{"formula": "rhombohedral yttrium sesquiselenide(10-11)", "sg": "R-3c, rhombohedral", "case": "11.7 Å thin film", "xc": "hybrid DFT (HSE06)", "mean nearest-neighbour distance [Å]": 2.736, "distance between the top and bottom atomic planes of the slab [Å]": 11.13, "shortest nearest-neighbor distance [Å]": 2.657}
{"formula": "tetragonal CuScOS(101)", "sg": "P4/nmm, tetragonal", "case": "9.9 Å thin film", "xc": "DFT (PBEsol)", "mean nearest-neighbour distance [Å]": 2.093, "distance between the top and bottom atomic planes of the slab [Å]": 9.835, "shortest nearest-neighbor distance [Å]": 1.979}
{"formula": "BaSr2Sc2O6", "sg": "I4/mmm", "case": "(101) surface, 4.0 Å film", "xc": "hybrid DFT (HSE06)", "mean nearest-neighbour distance [Å]": 2.128, "distance between the top and bottom atomic planes of the slab [Å]": 3.567, "shortest nearest-neighbor distance [Å]": 1.949}
{"formula": "orthorhombic dicobalt carbide(001)", "sg": "Pnnm, orthorhombic", "case": "4.3 Å thin film", "xc": "DFT (PBEsol)", "mean nearest-neighbour distance [Å]": 1.837, "distance between the top and bottom atomic planes of the slab [Å]": 2.873, "shortest nearest-neighbor distance [Å]": 1.811}